Computed values

* O-adsorbed Ru(10-10) (θ = 1.1 O/nm², initially adsorbate-free surface), 0.92 nm² supercell: r2SCAN+rVV10 (remark: its electronic state is in doubt; r2SCAN+rVV10's magnetism here may be an artefact) mean Bader charge before modification of surface Ru bonded to 1 O of the added atoms -0.04 e, average Bader charge on surface Ru atoms with 1 added O, after surface modification 0.24 e, starting mean length of the surviving Ru–Ru back bonds at surface Ru to which 1 added O will be bonded 2.633 Å, mean interatomic distance along intact Ru–Ru back bonds in the modified surface, for surface Ru binding 1 added O 2.655 Å
* gas-phase dissociative ionization e⁻ + GaMe2(O2CH) → GaMe2 + O2CH⁺ (rearranged) + 2 e⁻: CCSD(T)//ωB97X-D3(BJ) (remark: not checked against measurements) thermodynamic energy threshold E_thr at 0 K 12.71 eV
* gaseous Ta(CF3)F3, name: trifluoro(trifluoromethyl)tantalum: ωB97M-V//ωB97X-D3(BJ) (remark: not checked against measurements) EA (adiabatic) 1.98 eV
* clean Au(111), ordered monolayer of the phosphonic acid C6H7O3P (R-PO(OH)2 → RPO3H* + ½ H2, R = phenyl), Γ = 3.92 molecules nm⁻², 2/cell: rev-vdW-DF2 (remark: this kind of calculation missed its lab check; such tilts were far too large; without the herringbone reconstruction) average angle between the molecular tails and the surface normal 14 °
* a free-standing (110) film of 4 cation layers cut from rutile (P42/mnm) GeO2, 2×1 cell, with 1 NH3 taken up on each face per 36 Å² cell: r2SCAN+rVV10 (remark: the same calculation in HSE06 missed its lab check; sensitive to the arrangement of H; the k-mesh can miss a band edge) bulk-referenced ionization potential (average of the two surfaces) 5.88 eV
* ZrO2 (Pca21), P on O's site, on the 4a site with 3 Zr + 1 O neighbours at a mean 2.23 Å: r2SCAN with HSE06 band edges (remark: this method missed its lab check on levels) zero-phonon transition energy for hole capture by the q = -1 defect 3.09 eV, Franck–Condon shift for hole capture at charge -1 0.90 eV, average phonon energy ⟨ħω⟩ for hole trapping at a defect of charge -1 59 meV, lower bound on the HR factor for hole capture at charge -1 15.4, classical hole capture barrier from the configuration coordinate diagram (initial charge -1) 1.33 eV, emission FWHM at room temperature for hole capture in charge state -1 0.60 eV
* SiC (P63mc, no. 186), (0001) 1SSF(3,1), 4H polytype, Zhdanov symbol read towards the Si-terminated face, in-plane biaxial strain of −2% (compressive): DFT-r2SCAN (remark: not checked against measurements) fault energy per unit area 16.0 mJ/m²
* TaP (I41md, no. 109), freestanding 1.14-nm-thick (001)-oriented thin film, asymmetric slab of 8 atomic layers, Ta-terminated top surface: PBEsol on rescaled r2SCAN geometries (remark: not checked against measurements) per-atom excess energy E_exc vs. bulk (0 K) 0.469 eV atom⁻¹, excess energy normalized by the nominal surface area at 0 K 2.75 J/m^2